Computed values

Hf2WC3 (I4/mmm, tetragonal)
functional: LDA
density of states within about 0.2 eV of the Fermi level: 0.357 states/eV per atom

WN (P63/mmc, hexagonal), -1.5% (0001) biaxial strain
functional: LDA
density of states within about 0.2 eV of the Fermi level: 0.312 states/eV per atom

bct Sn (I4/mmm, tetragonal), -1.2% uniaxial strain parallel to [100]
functional: r2SCAN
density of states within about 0.2 eV of the Fermi level: 0.524 states/eV per atom
mean Fermi velocity: 15.59 10⁵ m/s
energy relative to the unstrained cell: 0.170 meV/atom
uniaxial stress, positive in tension: -0.347 GPa

W2IrPt (Pmm2, orthorhombic)
functional: r2SCAN
density of states within about 0.2 eV of the Fermi level: 0.450 states/eV per atom
mean Fermi velocity: 5.826 10⁵ m/s

Sr2Cu3O5 (Immm, orthorhombic), -2% (100) biaxial strain
functional: PBEsol
density of states within about 0.2 eV of the Fermi level: 0.409 states/eV per atom
energy relative to the unstrained cell: 10.00 meV/atom
mean in-plane stress, positive in tension: -6.657 GPa

KFeBiTaO6 (P4mm, tetragonal)
functional: LAK
density of states within about 0.2 eV of the Fermi level: 0.275 states/eV per atom
spin polarisation near the Fermi level: -46.82 %
largest spin moment on one atom: 3.797 μB

PdBr2, two-dimensional structure
functional: r2SCAN
density of states within about 0.2 eV of the Fermi level: 2.232 states/eV per atom

ZrSi (P63/mmc, hexagonal), -0.8% (0001) biaxial strain
functional: PBE
remark: doubtful: the k-mesh, or the interpolation on it, may be too coarse
density of states within about 0.2 eV of the Fermi level: 0.381 states/eV per atom
mean Fermi velocity: 3.977 10⁵ m/s

NbN (Fm-3m, cubic)
functional: LDA
density of states within about 0.2 eV of the Fermi level: 0.495 states/eV per atom
mean Fermi velocity: 8.235 10⁵ m/s

monoclinic BaBiO3 (C2/m, monoclinic), +1.5% (001) biaxial strain
functional: PBEsol
density of states within about 0.2 eV of the Fermi level: 0.041 states/eV per atom
energy relative to the unstrained cell: 3.544 meV/atom
mean in-plane stress, positive in tension: 2.477 GPa

Si4CSn3 (Pm, monoclinic), +3% uniaxial strain parallel to [010]
functional: r2SCAN
density of states within about 0.2 eV of the Fermi level: 0.128 states/eV per atom
energy relative to the unstrained cell: 5.754 meV/atom
uniaxial stress, positive in tension: 2.464 GPa

Au4N3Br2Cl (C2, monoclinic), +1.5% uniaxial strain parallel to [100]
functional: PBE
remark: doubtful
density of states within about 0.2 eV of the Fermi level: 0.298 states/eV per atom